Within r²SCAN, Rh5 Zn3 (Cmmm) is found to have an ε_1 at 633 nm of -15 and an imaginary part of the dielectric constant at a wavelength of 633 nm of 27.
Hf1 Mn1 Sb2 (P-3m1) was studied in r²SCAN, where its atomic volume equals 23 Å³ per atom.
Within r²SCAN+U shifted to the HSE06 gap, F8 Na1 Sr2 U1 (I4/mmm) is found to have a refractive index n (λ → ∞) of 1.51, a clamped-ion dielectric permittivity ε(∞) of 2.28, a n at 589 nm of 1.53, a long-wavelength birefringence of 0.004, a birefringence at 589 nm of 0.004 and a lowest photon energy with direct absorption coefficient α_dir ≥ 1 μm⁻¹ of 3.38 eV.
Within r²SCAN, C3 Cr1 Sc2 (Pbam) is found to have an absorptive part ε_2 of the interband dielectric function averaged from 800 to 2500 nm of 27.
Within r²SCAN, LaMgPtAl (Cmc21) is found to have an imaginary dielectric function ε_2 (interband only) at 0.5 eV of 70, an imaginary dielectric function ε_2 (interband only) at 0.75 eV of 47, an imaginary dielectric function ε_2 (interband only) at 1 eV of 29, an imaginary dielectric function ε_2 (interband only) at 1.25 eV of 23, an imaginary dielectric function ε_2 (interband only) at 1.5 eV of 23 and an imaginary dielectric function ε_2 (interband only) at 2 eV of 21.
C8H4Cu2IN5 (C2/c) was studied in r²SCAN+rVV10 shifted to the HSE06 gap, where its refractive index at 589 nm for light polarized nearly perpendicular to the ab plane equals 2.10, its b-axis refractive index at 589 nm equals 2.12 and its n(589 nm) at 5° from the a axis equals 2.34.
Pt1 Rh2 Sc1 (P4/mmm) was studied in r²SCAN, where its atomic volume equals 15 Å³ per atom.
Within r²SCAN + SOC, Cd1 F6 Ir1 (R-3) is found to have an anisotropy constant K of -20.5 MJ/m³, an anisotropy energy E_ani of -14 meV per magnetic atom and a total spin magnetisation (μ₀M_spin) of 0.10 T.